According to DFT-PBEsol, C40 vanadium disilicide (11-20) (5.3 Å thick) has a surface energy per unit area of 2.50 J m⁻².
At the r²SCAN+D3(BJ)-ATM level, the (010) surface of Sr2ZnNBi (P21/m) (8.4 Å film) shows a surface energy per unit area of 0.88 J m⁻².
According to DFT (r2SCAN), triclinic Ag1 Ba1 F5 (100) (P-1) (8.3 Å thick) has a surface energy per unit area of 0.42 J m⁻².
At the DFT-PBEsol level, the (10-10) surface of MgCd2Se3 (P-3m1) (6.8 Å film) shows a surface energy per unit area of 0.67 J m⁻².
At the DFT (r2SCAN) level, orthorhombic Cs1 P1 S1 Se2 (110) (Immm) (22.7 Å thick) shows a surface energy per unit area of 0.08 J m⁻².
At the hybrid DFT (HSE06) level, monoclinic Ag2 Ba1 S2 Se2 Sn1 (100) (C2) (4.1 Å thick) shows a surface energy per unit area of 0.25 J m⁻².
According to BEEF-vdW, orthorhombic Pt1 Sb1 Se1 (010) (Pmn2_1) (10.3 Å thick) (remark: doubtful: it includes the strain energy of another functional's geometry) has a surface energy per unit area of 1.19 J m⁻².
According to PET-OMat-S (machine-learned potential), tetragonal Sb4 Sc5 Te1 (001) (I4/m) (5.8 Å thick) has a surface energy per unit area of 0.44 J m⁻².
According to mBEEF, cubic Mn3 Pt1 (111) (Pm-3m) (4.1 Å thick) (remark: doubtful: it includes the strain energy of another functional's geometry) has a surface energy per unit area of 2.49 J m⁻².
At the DFT-PBEsol level, monoclinic Ni2 Si2 Ti1 W1 (010) (P2_1/m) (9.0 Å thick) shows a surface energy per unit area of 2.86 J m⁻².
According to MACE-MPA-0 (machine-learned potential), tetragonal Mo1 Ta1 V1 (100) (P4/nmm) (4.7 Å thick) has a surface energy per unit area of 2.95 J m⁻².
According to SevenNet-l3i5 (machine-learned potential), tetragonal Cu1 Rh3 Sc4 (110) (P4/mmm) (6.7 Å thick) has a surface energy per unit area of 1.07 J m⁻².
At the DFT (r2SCAN) level, the (100) surface of SrCaTi2O6 (I-42m) (8.1 Å film) shows a surface energy per unit area of 1.19 J m⁻².
According to PET-OMat-S (machine-learned potential), hexagonal As1 C2 In1 V4 (11-20) (P-6m2) (4.5 Å thick) has a surface energy per unit area of 2.10 J m⁻².
According to DFT (r2SCAN), rhombohedral I3 In1 Sn1 (0001) (R-3) (7.8 Å thick) has a surface energy per unit area of 0.08 J m⁻².
At the hybrid DFT (HSE06) level, the (100) surface of AuAg (Pmma) (11.9 Å film) (remark: doubtful: it includes the strain energy of another functional's geometry) shows a surface energy per unit area of 0.77 J m⁻².
At the DFT (r2SCAN) level, trigonal C4 Si1 Ta1 Zr2 (11-20) (P3m1) (8.5 Å thick) shows a surface energy per unit area of 1.56 J m⁻².
At the DFT (r2SCAN) level, the (110) surface of Mn3FeNi2 (P4/mmm) (8.1 Å film) (remark: doubtful) shows a surface energy per unit area of 2.02 J m⁻².
According to TM, the (110) surface of FeCoZn (I4mm) (10.1 Å film) (remark: doubtful: it includes the strain energy of another functional's geometry) has a surface energy per unit area of 2.23 J m⁻².
At the vdW-DF3-opt2 level, tetragonal Cu1 Zr8 (001) (I4/mmm) (8.4 Å thick) (remark: doubtful: it includes the strain energy of another functional's geometry) shows a surface energy per unit area of 1.62 J m⁻².
According to vdW-DF3-opt1, tetragonal Al4 Rh5 Zr1 (110) (P4/mmm) (8.4 Å thick) (remark: doubtful: it includes the strain energy of another functional's geometry) has a surface energy per unit area of 2.17 J m⁻².
According to hybrid DFT (HSE06), orthorhombic Al1 Ti2 (001) (Pnma) (12.6 Å thick) (remark: doubtful: it includes the strain energy of another functional's geometry) has a surface energy per unit area of 2.06 J m⁻².
At the DFT-PBEsol level, orthorhombic Al3 Pd1 (100) (Pnma) (10.1 Å thick) (remark: doubtful: the cells may differ in a second way, such as a distortion that only some of them made, so their differences needn't come from the stated change) shows a surface energy per unit area of 1.51 J m⁻².
According to DFT (LDA), tetragonal Ba1 Ca1 (100) (P4/nmm) (9.3 Å thick) (remark: doubtful: it includes the strain energy of another functional's geometry) has a surface energy per unit area of 0.69 J m⁻².
According to HSE12s, orthorhombic Pb4 Se2 Sn1 Te3 (100) (Imm2) (8.9 Å thick) (remark: doubtful: it includes the strain energy of another functional's geometry) has a surface energy per unit area of 0.21 J m⁻².
According to r²SCAN+SOC, hexagonal Ge1 Hf1 Pt1 (10-10) (P-62m) (5.8 Å thick) (remark: doubtful: it includes the strain energy of another functional's geometry) has a surface energy per unit area of 2.16 J m⁻².
At the DFT-PBEsol level, orthorhombic Cr1 V5 (100) (Cmmm) (10.4 Å thick) shows a surface energy per unit area of 2.83 J m⁻².
According to PET-OMAD-S (machine-learned potential), tetragonal Nb1 V5 W4 (110) (P4/mmm) (8.6 Å thick) has a surface energy per unit area of 2.92 J m⁻².
At the PET-MAD-S 1.6 (machine-learned potential) level, tetragonal Au4 Si1 (110) (I-42m) (8.0 Å thick) shows a surface energy per unit area of 0.85 J m⁻².
According to r²SCAN+D3(BJ), monoclinic Hf1 Mg1 O6 Y2 (010) (P2_1/c) (11.3 Å thick) has a surface energy per unit area of 1.74 J m⁻².
According to DFT-PBEsol, tetragonal Ir2 Rh1 (001) (I4_1/amd) (5.7 Å thick) has a surface energy per unit area of 3.10 J m⁻².
According to PET-MAD-S 1.6 (machine-learned potential), orthorhombic Nb2 Pt3 (001) (Immm) (14.2 Å thick) has a surface energy per unit area of 2.34 J m⁻².